Calculated properties

With HSE, we obtain for Ca5Pb4Al [P4/mmm] (at 2 GPa) a calculated band gap of 0.00 eV.

Calculations on hexagonal HfSiV [P-62m] with r²SCAN yield a crystal density of 8.903 g/cm3, an average distance from each atom to its closest neighbor of 2.594 Å, a unit-cell edge length a of 6.890 Å, a c lattice constant of 3.505 Å and an average of the 4 shortest interatomic distances from the V site of 2.545 Å.

With HSE, we obtain for orthorhombic HfNb<sub>2</sub>P [Cmcm] (remark: doubtful: it includes the strain energy of another functional's geometry) a heat of formation of -0.93 eV atom⁻¹.

Calculations on orthorhombic InTi<sub>5</sub> [Cmmm] (+1.5% strain applied along the [010] axis) with GGA-PBEsol yield a calculated band gap of 0.00 eV.

With GGA-PBEsol, we obtain for orthorhombic AlGa<sub>4</sub>InN<sub>6</sub> [Cmmm] (-0.8% strain applied along the [001] axis) a wavenumber of the lowest-lying optical phonon at the Brillouin zone centre (negative if imaginary) of 114.6 cm-1.

With HSE, we obtain for rhombohedral BrF<sub>6</sub>K [R-3m] a calculated band gap of 5.25 eV.

With HSE, we obtain for monoclinic MgNa<sub>2</sub>S<sub>3</sub>SeZr [C2/m] (ordering with C2/m symmetry, 44% of pairs unlike) a relative energy vs. Pm ordering of 0.096 meV/atom.

With DD-r2SCANH, we obtain for Na5H4F [R-3m] (-0.5% biaxial strain in the (0001) plane) a calculated minimum direct energy gap of 7.173 eV.

With GGA-PBEsol, we obtain for monoclinic Ga<sub>4</sub>InP<sub>5</sub> [Cm] (keeping the InGa<sub>4</sub>As<sub>5</sub> lattice) a calculated band gap of 0.57 eV.

Calculations on tetragonal As<sub>2</sub>Co<sub>5</sub>Y<sub>2</sub> [P4/mmm] with PBEsol+SOC yield a DOS within ~0.2 eV of E<sub>F</sub> of 0.765 states/eV per atom, a largest on-site spin moment of 0.616 Bohr magnetons and a largest orbital moment magnitude on any atom of 0.058 Bohr magnetons.

With LDA, we obtain for rhombohedral Cu<sub>2</sub>PdZn<sub>2</sub> [R-3m] a volume per atom of 12.4 Å3/atom.

Calculations on trigonal Hf<sub>2</sub>MoSe<sub>3</sub>Te<sub>3</sub> [P3m1] with r2SCAN+rVV10 yield a volume per atom of 26.2 Å3/atom.

With PET-OMat-S (machine-learned potential), we obtain for orthorhombic As<sub>3</sub>In<sub>8</sub>Sb<sub>5</sub> [C222] (-1.6% strain applied along the [100] axis) an energy relative to the unstrained structure of 3.155 meV/atom and a uniaxial stress (tension positive) of -2.485 GPa.

Calculations on BaSbO3 [C2/m] with r²SCAN yield a volume per atom of 15.2 Å3/atom.

Calculations on trigonal BIn<sub>3</sub>N<sub>2</sub>P<sub>2</sub> [P3m1] (at a pressure of 3 GPa) with GGA-PBEsol yield a DOS within ~0.2 eV of E<sub>F</sub> of 0.112 states/eV per atom.

With rev-vdW-DF2, we obtain for triclinic Al<sub>4</sub>S<sub>2</sub>SeTe [P1] a calculated minimum direct energy gap of 1.259 eV.

Calculations on rhombohedral Hg<sub>2</sub>PbSe<sub>4</sub>Sn [R3m] with GGA-PBEsol yield a volume per atom of 25.0 Å3/atom.

Calculations on Chevrel-phase Mo<sub>6</sub>S<sub>8</sub>U with PBEsol+D3(BJ)-ATM yield a magnetic moment per atom of 0.13 μ_B/atom.

With HSE, we obtain for tetragonal HfMoNb [P4/nmm] (remark: doubtful: it includes the strain energy of another functional's geometry) a heat of formation of -0.04 eV atom⁻¹.

With PBEsol+SOC, we obtain for tetragonal Al<sub>4</sub>FeNi<sub>2</sub> [I4/mmm] a calculated band gap of 0.00 eV.

Calculations on In3GaTe3Se [Cm] (+0.75% uniaxial strain along [010]) with r²SCAN yield a volume per atom of 28.0 Å3/atom.

Calculations on hexagonal CuLaPd [P-62m] with r²SCAN yield a DOS within ~0.2 eV of E<sub>F</sub> of 0.502 states/eV per atom.

Calculations on tetragonal NiW<sub>7</sub> [I4/mmm] (keeping the Ta<sub>7</sub>Ni lattice) with r²SCAN (remark: doubtful: the average over energy may be far from the value at the Fermi level itself, and can even change the other way) yield a DOS within ~0.2 eV of E<sub>F</sub> of 0.783 states/eV per atom.

Calculations on orthorhombic Ni<sub>2</sub>Ta [Cmmm] with GGA-PBEsol yield a heat of formation of -0.16 eV atom⁻¹.